Calculated properties

Within DFT (r2SCAN), an In atom (with a share of the trapped electrons; neighbours O at 2.12, 2.18, 2.19, 2.22 and 2.29 Å; nearest metal In at 3.07 Å; 2.4 Å from the defect) at an O vacancy (charge 0; the missing O was bonded to 4 In; nearest metals In at 1.7 Å, In at 2.2 Å, In at 2.4 Å, In at 2.8 Å and In at 3.3 Å) in amorphous In-Ga oxide (In:Ga = 3:1) (remark: not checked against measurements; a learned potential made the glass; it may ionize in a larger cell; with the core hole its sign may differ) is found to have an In 1s XPS binding energy shift (initial-state approximation) referenced to the mean of all In sites in the defect-free film of 0.32 eV and a defect-induced initial-state shift in the In 1s binding energy of the same atom of 0.14 eV. Within binary-encounter-Bethe (BEB) theory on G0W0 levels//ωB97X-D3(BJ), gaseous Nb(iPr)F4 (name: tetrafluoro(isopropyl)niobium) (remark: not checked against measurements) is found to have a total electron-impact ionization cross section at 100 eV of 16.9 Å², a total electron-impact ionization cross section at 200 eV of 14.6 Å², a total electron-impact ionization cross section at 500 eV of 9.17 Å² and a total electron-impact ionization cross section at 1000 eV of 5.72 Å². Within HSE06-D3(BJ)//r2SCAN+rVV10, the reaction TiCl4 → TiCl3* + Cl* (dissociative adsorption) on adsorbate-free InP(110) (cell cross-section 1.47 nm² parallel to the surface) (remark: r2SCAN+rVV10 missed its lab check on barriers) is found to have an E_a from the adsorbed state of 0.15 eV, an energy of the transition state above the separated reactants of -1.36 eV, a reverse barrier of 0.24 eV and a max(E_j − E_i) over all states i and later states j of the reaction path of 0.15 eV. An N atom (in N2, which has no bond to the surface; bonded to N; accepting an H bond from O; one of 2 alike) of reacted N2O (split into N2 (with no bond to the surface) and O (on Ge)) on Ge(100)-(2×1):H,OH with one of each on every dimer and all OH along the same edge of the row (coverage 0.78 × 10¹⁴ cm⁻²) was studied in r2SCAN ΔSCF on r2SCAN+rVV10 geometries (remark: not checked against measurements; other products may be lower), where its ΔBE_initial(N 1s) vs N bonded to N in gas-phase N₂O equals 0.35 eV. Within RPBE on r2SCAN geometries, vacancy-mediated migration of lithium in Zr (zirconium) (P6₃/mmc) (Zr-site substitutional–vacancy pair, vacancy also on the Zr site) (remark: the same calculation in r2SCAN missed its lab check on differences between solutes) is found to have a diffusion activation energy at the equilibrium vacancy concentration of 2.56 eV and an extrinsic diffusion activation energy (fixed vacancy concentration) of 0.51 eV. HfCp(NMe2)3 adsorbed on GaN(0001), with NH2 on three in four of the top Ga atoms and NH3 on the rest (coverage 0.95 per nm², intact) was studied in r2SCAN+rVV10 (remark: the slab has an unscreened polarization field), where its distortion energy of the surface on adsorption equals 0.01 eV, its adsorbate contribution to the deformation energy equals 0.08 eV, its ΔE_int of the deformed adsorbate and slab equals -0.84 eV and its dispersion component of the adsorption energy from the nonlocal correlation functional equals -0.62 eV. Within ωB97M-V//ωB97X-D3(BJ), an intermediate of the gas-phase ligand exchange Ti(CH3)Br3 + Al(CH3)3 → Ti(CH3)2Br2 + Al(CH3)2Br (singlet, with both the old and the new bonds) (remark: not checked against measurements) is found to have an enthalpy change from the free reactants at 298 K of -25.1 kJ/mol. Within HSE06 ΔSCF, a Si atom (bonded to 1 H at 1.49 Å and 3 Si at 2.35 to 2.38 Å; 4.2 Å from the defect's centre; 0.9 Å into the Si from the interface) at interstitial H (charge +1; 0.1 Å into the amorphous SiO2 from the interface) in a stack of Si(110) with an overlayer of SiO₂ (remark: atoms' shifts narrowly missed their lab check; one small model of the interface; atoms move off their sites; the frozen core made Si's shifts 12% too large in test molecules) is found to have a defect-induced shift in the Si 2p binding energy of the same atom of 0.43 eV. Within r2SCAN on r2SCAN+rVV10 geometries, the adsorbed product of the step OH* + HCOOH → O2CH* + H2O on hydroxyl-covered anatase TiO₂(001) with a terminal OH density of 4.7 × 10¹⁴ cm⁻² (coverage 0.78 × 10¹⁴ cm⁻²) (remark: the real surface's full reconstruction is left out; the product may have lower forms) is found to have an adsorbate-induced VL shift vs. the surface before adsorption of -0.49 eV. An O atom (bonded to 3 In; 2.98 Å from the defect) at an O vacancy (charge +2; the missing O was bonded to 3 In and 1 Zn; nearest metals Zn at 2.1 Å, In at 2.4 Å, In at 2.5 Å, In at 2.6 Å and In at 3.1 Å) in amorphous oxide of In and Zn in the atomic ratio 5:1 was studied in HSE06 on r2SCAN geometries (remark: such values missed their lab check; a learned potential made the glass), where its ¹⁷O C_Q equals 5.83 MHz. Lanthanum impurity atoms dissolved in HfC (hafnium carbide) (Fm3̄m) (rich limits from the elemental reference phases or the onset of spontaneous vacancy formation, neglecting secondary compound phases) was studied in optB86b-vdW on r2SCAN geometries (remark: the same calculation in r2SCAN missed its lab check; this route is in doubt), where its activation energy for Hf-vacancy-mediated diffusion at equilibrium under Hf-rich conditions, referenced to the most stable site equals 10.73 eV and its C-rich equilibrium activation enthalpy of diffusion via V_Hf, with its most stable site as the zero of energy equals 9.31 eV. NH2 adsorbed on Mo(321) precovered with 2.7 CH2CHCH2 per nm² (1.11 nm² cell) was studied in RPBE//rev-vdW-DF2 (remark: the same calculation in rev-vdW-DF2 missed its lab check on clean surfaces), where its formation energy referenced to gas-phase NH₃ and H₂ equals -0.59 eV and its adsorption energy penalty vs. the clean surface (positive = weaker binding) equals 0.72 eV. P_Ta in a-Ru₅₀Ta₅₀ (averaged over the different sites) was studied in DFT (r2SCAN) (remark: not checked against measurements; a learned potential made the glass; only 2 sites gave a value; sites were chosen for an easy hop of the host's atom), where its E_m (hop into adjacent Ta vacancy) equals 0.43 eV. Within hybrid DFT (HSE06), Ti on Si's site next to interstitial N in 4H-SiC (P63mc) (4H polytype, charge +2, spin 1/2, on the quasi-cubic site of Si, about Cs symmetry, nucleus: N with 1 C at 1.26 Å, 1 Si at 1.83 Å and 1 Ti at 2.15 Å, part of the defect and with the most spin) is found to have a p-orbital spin population in the atom's PAW sphere of 0.378 electrons. Within r2SCAN on HSE06 geometries, Sc_{Hf}-F_{O} in HfZrO₄ (HZO) (Pc) (polar orthorhombic phase, Hf and Zr in alternate (001) planes, charge +1, spin 1/2, on the O site with 2 Hf and 1 Zr at a mean 2.11 Å, about C1 symmetry, nucleus: Sc with 6 O at 2.07 to 2.25 Å and 1 F at 2.15 Å, part of the defect, 2.25 Å from the atom with the most spin) (remark: a lower, rearranged state exists) is found to have a net spin within the atom's Voronoi cell of -0.009 electrons. Within HSE06 ΔSCF on r2SCAN+rVV10 geometries, a C atom (in C2H6InO3; bonded to 3 H and In) of the adsorbed product of the step O-InMe2* + O3 → O-InMe(CH2-OOOH)* (earlier: InMe3 binds at O-H and loses Me as CH4) on hydroxylated (111) surface of bixbyite-type In₂O₃ with a bridging OH coverage of 3.4 nm⁻² (coverage 0.56 × 10¹⁴ cm⁻²) (remark: its lab check passed, but had no case like this; the product may have lower forms) is found to have a BE(C 1s) relative to E_vac of the surface prior to adsorption (single-line experimental calibration) of 288.87 eV. the third TS of the aqueous InCl₂(H₂O)-SbH₂ + HBr reaction (In-Sb bond-breaking pathway, cluster model of InSb) (3 further explicit waters, etchant at 1 mol/L, its parts already together, a path on which the metal first binds the new group; at this point: In-Sb breaks) was studied in B3LYP-D4/C-PCM, where its abs(ν_imag) equals 31 cm⁻¹. Within optB88-vdW//rev-vdW-DF2, CCCHCHCHCC adsorbed on Rh(100) (remark: the same calculation in rev-vdW-DF2 missed its lab check) is found to have a formation energy referenced to gas-phase CH₄ and H₂ of 6.97 eV. Within harmonic transition-state theory on optB88-vdW//rev-vdW-DF2, the reaction Al(Me-amd)(CH3)2* → Al(Me-amd)(CH3)* + CH3* on Al/Cu-terminated η2-CuAl(001) (axes b < c < a) (Me-amd: N,N'-dimethylacetamidinate) (remark: the same calculation in rev-vdW-DF2 missed its lab check on barriers) is found to have a log10 of the forward rate constant in s⁻¹ at 200 °C of 8.1, a log10 of the forward rate constant in s⁻¹ at 300 °C of 9.1, a log10 of the forward rate constant in s⁻¹ at 400 °C of 9.8, a log10 of the site-normalized backward rate constant in s⁻¹ at unit coverages, 300 °C of 2.0 and a log10 of the reactive sticking probability at 300 °C of 0.0. interstitial Cl in amorphous In-Ga-O with an In/Ga atomic ratio of 1/2 (for E_F at the CB minimum and ½Cl₂ as the reservoir, at the position where Cl settles at charge -1 as chloride, with bond distances to In of 2.56, 2.56 and 2.73 Å) was studied in hybrid DFT (HSE06) (remark: a learned potential made the glass; not checked against measurements; one site in one model; includes a lasting rearrangement of the glass), where its E_f (q = -1) equals -0.49 eV. Within PW6B95-D3(BJ)//ωB97X-D3(BJ), the pre-reactive complex in the gas-phase insertion reaction of MoOCl₄ with GeH₂ to give MoO(GeH₂Cl)Cl₃ (singlet state) (remark: not checked against measurements) is found to have an enthalpy change from the free reactants at 298 K of -92.9 kJ/mol. the reactant complex of the gas-phase ligand exchange Nb(CH3)Cl4 + Al(CH3)3 → Nb(CH3)2Cl3 + Al(CH3)2Cl (singlet) was studied in PW6B95-D3(BJ)//ωB97X-D3(BJ) (remark: not checked against measurements), where its enthalpy change from the free reactants at 298 K equals -31.8 kJ/mol. Within DD-PBE0 on HSE06 geometries, V_{N}-Be_{Al} in wurtzite aluminum nitride (P6₃mc) (charge +1, spin 1/2, about Cs symmetry, nucleus: Al with 3 N at 1.84 to 1.85 Å, with the most spin, mean of 2 alike) is found to have a ²⁷Al C_Q of 21.5 MHz and a net spin within the atom's Voronoi cell of 0.244 electrons. Within DFT (r2SCAN), an O vacancy near the interface of amorphous La2O3 on amorphous HfO2 (0.4 Å into the amorphous HfO2 from interface 2, at a site bonded to 3 Hf + 1 La, Fermi level at the VBM of amorphous La2O3, against O2 molecules) (remark: one site in one model; not converged with the cell's size; a lower structure may be missing; not checked against measurements) is found to have an E_f (q = +2) of 0.82 eV. A Ga atom (neighbours O at 1.85, 1.92, 1.93, 1.93 and 2.07 Å; nearest metal Ga at 2.88 Å; 2.37 Å from the defect) at interstitial H (charge +1; as a hydroxyl; nearest metals Zn at 2.4 Å, Ga at 2.4 Å, Ga at 2.5 Å, Zn at 2.6 Å and Ga at 2.7 Å) in amorphous oxide of Ga and Zn in the atomic ratio 2:1 was studied in DFT (r2SCAN) (remark: such values missed their lab check; a learned potential made the glass), where its C_Q(⁷¹Ga) equals -10.3 MHz and its quadrupole asymmetry parameter η equals 0.82. Within TASK on r2SCAN+rVV10 geometries, the Al(111)/Al₀.₆₇Sc₀.₃₃N(0001)/Mo(110) capacitor, listed top to bottom, with wurtzite Al₀.₆₇Sc₀.₃₃N, short-circuited (8 cation planes thick, ordered alloy with zigzag chains of the rarer cation, bcc Mo and fcc Al strained to fit the film, abrupt single-domain model, polarized toward the top interface) (remark: the same calculation in HSE06 missed its lab check) is found to have an electron barrier Φ_e at the interface with negative bound polarization charge of 1.35 eV, an n-type Schottky barrier with polarisation pointing towards the interface of 1.49 eV, a hole barrier Φ_h at the interface with negative bound polarization charge of 2.59 eV and a depth of the valence-band maximum below the electrode Fermi level (P toward the interface) of 2.45 eV. Within DFT (PBEsol), the band of the bend of OH bonded to two Al (the higher in wavenumber of 2 such; 2 modes per cell) at the reacting site after the step O-H* + HfBr4 → O-HfBr3* + HBr on hydroxyl-covered (0001) face of alpha-Al₂O₃ with 15.3 bridged OH groups/nm² (cell covering 1.4 square nanometres) (remark: not checked against measurements; the product may have lower forms) is found to have a per-cell infrared absorption intensity for light polarized normal to the surface of 40 km/mol. The band of the Si-H stretch of SiH bonded to three Si (one mode per cell) beside the reacting site before the step H2O(g) → OH* + H* (at the two atoms of one dimer (bare Si and bare Ge)) on otherwise H-covered Si(001)-2×1 (2.4 nm² cell) was studied in DFT (PBEsol) (remark: not checked against measurements; rough, from few k-points), where its sum of the two in-plane components of the infrared intensity per cell equals 19 km/mol. Within r2SCAN+rVV10, a shorted capacitor of wurtzite Al0.67Sc0.33N (0001) between Rh(111) electrodes (8 cation planes thick, ordered alloy with zigzag chains of the rarer cation, fcc Rh strained to fit the film, abrupt single-domain model, polarized from bottom to top, with one N moved from the film's outermost layer into the electrode at the bottom interface, one per 83 Å², neutral cell) (remark: not checked against measurements) is found to have a net energy of relocating that N atom into the electrode of 2.59 eV, a defect-induced change in total Bader electron population of the bottom electrode's host atoms of 0.71, a defect-to-top-electrode electron transfer (Bader, electrode atoms only) of -0.03, a Bader partial charge of the migrated N of -0.84 e and a penetration depth of the moved N into the electrode, measured from its first metal plane of 1.08 Å. NH₂NH on the DMBD-covered Ru(101̄5) surface (1.2 DMBD nm⁻²) (1.69 nm² cell, dmbd: 2,3-dimethylbutadiene) was studied in rev-vdW-DF2, where its net QTAIM charge on the adsorbate equals -0.30 e, its Δφ on adsorption equals -0.41 eV and its highest adsorbate normal-mode frequency (harmonic approximation) equals 3356 cm⁻¹. the gas-phase dissociative electron attachment e⁻ + ScCl2(NHtBu) → ScCl(NHtBu)⁻ (rearranged) + Cl was studied in PBE0-D3(BJ)//ωB97X-D3(BJ) (remark: not checked against measurements), where its thermochemical onset at 0 K equals 4.42 eV. An O vacancy holding one H (charge 0; as H on metal; the missing O was bonded to 1 In, 1 Ga and 2 Zn; nearest metals Ga at 2.0 Å, Zn at 2.2 Å, In at 2.3 Å, Zn at 2.4 Å and In at 3.5 Å) in amorphous InGaZnO₄ was studied in HSE06 on r2SCAN geometries (remark: not checked against measurements; a learned potential made the glass; it may ionize in a larger cell; this form is never the stable one in HSE06), where its square root of the second central moment of the full EPR spectrum due to In, Ga and H hyperfine interactions equals 138.8 mT, its overall ESR hyperfine broadening from In, Ga and H nuclei (standard deviation σ, single dominant nucleus excluded) equals 21.5 mT and its participation ratio P of the spin distribution (~170-atom cell, whole cell = 1) equals 0.023.